formula	symmetry	theory	result
Hf4FeRh3	P4/mmm, #123	r²SCAN	abs(m_spin) on Fe (SOC) 1.75 μ_B
Rb2Sc2NpS6	C2/m, #12	r²SCAN+rVV10	abs(m_spin) on Np (SOC) 2.76 μ_B
Ca3PuBr8	R-3m	r²SCAN+rVV10	abs(m_spin) on Pu (SOC) 5.34 μ_B; total ms (with SOC) 5.86 μB per formula unit
RuIr3O8	Immm, #71	r²SCAN	abs(m_spin) on Ru (SOC) 0.44 μ_B; total ms (with SOC) 0.58 μB per formula unit
VRuIrGa	F-43m, #216	r²SCAN	abs(m_spin) on V (SOC) 1.03 μ_B; total ms (with SOC) 1.00 μB per formula unit
Na2PuSnCl8	P2/m, #10	r²SCAN+rVV10	abs(m_spin) on Pu (SOC) 3.96 μ_B
Cs2LiPuCl6	Fm-3m	r²SCAN+rVV10	abs(m_spin) on Pu (SOC) 4.50 μ_B; total ms (with SOC) 4.85 μB per formula unit
K2Cu2US4	C2/m, #12	r²SCAN	abs(m_spin) on U (SOC) 1.81 μ_B
Ti6Mn5Ir	Immm, #71	r²SCAN	abs(m_spin) on Ti (SOC) 0.61 μ_B; total ms (with SOC) 3.19 μB per formula unit
VPd6Au2	P-62m, #189	r²SCAN	abs(m_spin) on V (SOC) 0.94 μ_B
BaSrMnWO6	F-43m	r²SCAN+U	abs(m_spin) on Mn (SOC) 4.20 μ_B
AgPb(SeO3)2	C2/c, #15	r²SCAN	abs(m_spin) on Ag (SOC) 0.42 μ_B
CoIr	P4/mmm	r²SCAN	abs(m_spin) on Co (SOC) 1.96 μ_B
Li4HfRuO6	C2, #5	r²SCAN	abs(m_spin) on Ru (SOC) 1.14 μ_B
Yb(SeO3)Cl	Pnma, #62	r²SCAN	abs(m_spin) on Yb (SOC) 0.85 μ_B
HfMnCo	Imma	r²SCAN	abs(m_spin) on Hf (SOC) 0.48 μ_B; abs(m_spin) on Mn (SOC) 2.96 μ_B; abs(m_spin) on Co (SOC) 1.56 μ_B; total ms (with SOC) 3.55 μB per formula unit